| Formula | Symmetry | System | Functional | Remark | Result |
|---|---|---|---|---|---|
| Ca2SiB2O7 | P-421m | B vacancy | r2SCAN with HSE06 band edges | further charges may be stable | zero phonon line (hole capture at charge -3) 4.19 eV; relaxation energy (hole capture at charge -3) 1.21 eV; mean phonon energy (hole capture at charge -3) 68 meV; lower bound on the Huang Rhys factor (hole capture at charge -3) 17.8; classical barrier to nonradiative capture (hole capture at charge -3) 1.83 eV; emission peak if radiative (hole capture at charge -3) 2.97 eV |
| hexagonal Sc$_5$Sn$_3$Si(10-11) surface | P6$_3$/mcm, hexagonal | terminated by a half-occupied layer of Sc$_2$Si, with Sn beneath | r2SCAN meta-GGA | - | outer atoms move out from slab middle (Si) -0.01 Å |
| tetragonal LaSbOSe$_2$(001) surface | P4/nmm, tetragonal | Se-terminated, with Sb beneath | r2SCAN+rVV10 | - | tensile surface stress averaged over directions 0.3 N/m |
| monoclinic MnTiVSe$_2$S$_2$(201) surface | Cm, monoclinic | terminated by a half-occupied layer of Mn, with S beneath, from the bulk band edges | HSE06 hybrid DFT | - | electron affinity 4.07 eV |